GGA-PBEsol gives TlNO3 in #160 an electron effective mass of 1.68 m₀.
r²SCAN+rVV10 predicts that MoTlOCl4 in #5 (remark: doubtful) has an electron effective mass of 4.16 m₀.
TASK predicts that BaPbLu4O8 in #38 has an electron effective mass of 0.73 m₀.
r²SCAN predicts that NaSbTe2 in #99 (remark: doubtful: the gap is so narrow that the bands may be inverted) has an electron effective mass of 0.08 m₀.
rVV10 gives SnHgSe2 in #186 (remark: doubtful) an electron effective mass of 0.37 m₀.
r²SCAN predicts that RbTl3Si2Se6 in P1 (remark: doubtful) has an electron effective mass of 0.70 m₀.
DFT-LDA predicts that Cs3KPt2H4 in P-4m2 has an electron effective mass of 0.64 m₀.
HSE gives InAgSSe in R-3m an electron effective mass of 0.16 m₀.